Computed values

Crystal & Method & Remark & Result \\
\hline
cyclo[C(CHCH3)CHCH(O)CHCH]_ad + O_ad → cyclo[C(CCH3)CHCH(O)CHCH]_ad + OH_ad on the (10-11) surface of Ru & rev-vdW-DF2 & a lower path, on which other bonds change too, may exist & transition-state C–H bond length for the bond being broken 1.60 angstrom; transition-state H–O distance for the bond being formed 1.30 angstrom; ν_imag of the transition state (magnitude, slab frozen) 1573 cm-1; transition-state net Bader charge of the adsorbate -1.75 e; change in forward activation energy on including zero-point energy -0.15 eV \\
the reaction CH3CH2CH2CH3* → CH3CH2CH2CH2* + H* on Ni/Si-terminated NiSi(010) (axes b < a < c) & rev-vdW-DF2 & - & transition-state C–H bond length for the bond being broken 1.40 angstrom; ν_imag of the transition state (magnitude, slab frozen) 1343 cm-1; transition-state net Bader charge of the adsorbate -0.25 e; change in forward activation energy on including zero-point energy -0.16 eV \\
the reaction CH3CH2C(O)CCHC* + O* → CH3CHC(O)CCHC* + OH* on Mo(110) & rev-vdW-DF2 & - & transition-state C–H bond length for the bond being broken 1.55 angstrom; transition-state H–O distance for the bond being formed 1.14 angstrom; ν_imag of the transition state (magnitude, slab frozen) 953 cm-1; transition-state net Bader charge of the adsorbate -2.74 e; change in forward activation energy on including zero-point energy -0.12 eV \\
CH3C(CH)O* + O* -> CH3C(C)O* + OH* on Rh (111) & rev-vdW-DF2 & - & transition-state C–H bond length for the bond being broken 1.43 angstrom; transition-state H–O distance for the bond being formed 1.30 angstrom; ν_imag of the transition state (magnitude, slab frozen) 1694 cm-1; transition-state net Bader charge of the adsorbate -1.11 e; change in forward activation energy on including zero-point energy -0.19 eV \\
the reaction CH3CH* + O* → CH2CH* + OH* on Ir(111) & rev-vdW-DF2 & - & transition-state C–H bond length for the bond being broken 1.43 angstrom; transition-state H–O distance for the bond being formed 1.21 angstrom; ν_imag of the transition state (magnitude, slab frozen) 1191 cm-1; transition-state net Bader charge of the adsorbate -0.63 e; change in forward activation energy on including zero-point energy -0.12 eV \\
reaction Mo(Cp)* → Mo(cyclo[CCHCHCHCH])* + H* on Si-terminated tetragonal MoSi2(112) & rev-vdW-DF2 & - & transition-state C–H bond length for the bond being broken 1.75 angstrom; ν_imag of the transition state (magnitude, slab frozen) 1021 cm-1; transition-state net Bader charge of the adsorbate -0.47 e; change in forward activation energy on including zero-point energy -0.18 eV \\